First-principles data

compound & space group & theory & formation enthalpy [eV per atom] \\
\hline
ScGa7N8 & Cm, No. 8 & DFT-r2SCAN & -0.8 \\